First-principles data

compound; symmetry; system; method; remark; result
OH-terminated α-cristobalite SiO₂(101) with 4.9 OH nm⁻² as single silanols; -; "reaction B-O-H* + SiH3(NiPr2) → B-O-SiH3* + HNiPr2 (next cycle's ligand exchange; following O-H* + BCl3 → O-BCl2* + HCl and then O-BCl2* + H2O → O-BCl(OH)* + HCl and then O-BCl(OH)* + H2O → O-B(OH)2* + HCl; the grafted B is bonded to one O of the surface), in-plane supercell area of 1.63 nm²"; HSE06-D3(BJ)//r²SCAN+rVV10; not checked against measurements; "pre-reaction adsorption energy (negative = energetically favorable) -0.79 eV; E(separated products) − E(separated reactants) -0.53 eV; reaction energy from isolated reactants to adsorbed products (before desorption) -0.92 eV; desorption energy of the gaseous byproduct 0.39 eV"
bare Ru(0001); -; band of the antisymmetric Co-C stretch of CH bonded to two C and Co (one mode per cell) at the reacting site after the step CoCp(CO)2 → Co(C5H5)(CO)* + CO*, 1.0 nm² cell; rev-vdW-DF2; "such values missed their lab check in r2SCAN+rVV10; the product may have lower forms"; band position (harmonic approximation) 357 cm-1
Hf₀.₅Zr₀.₅O₂ + 6.25 at.% Y + 3.12 at.% W (cation basis), orthorhombic Pbca, antipolar; -; relaxed lattice parameters and positions (zero stress), one Zr₁₅Hf₁₄Y₂WO₆₄ SQS, no configurational averaging; GGA-PBEsol; not checked against measurements; "shortest edge length of the pseudo-cubic unit cell 5.021 angstrom; b_pc (a_pc ≤ b_pc ≤ c_pc) 5.073 angstrom; longest pseudocubic lattice constant 5.240 angstrom"
α-TeO₂; No. 92; Li at the Te position; r²SCAN with HSE06 band edges; a further charge may be stable; "highest stable charge state -1 e; lowest value of q among the stable charge states -3 e"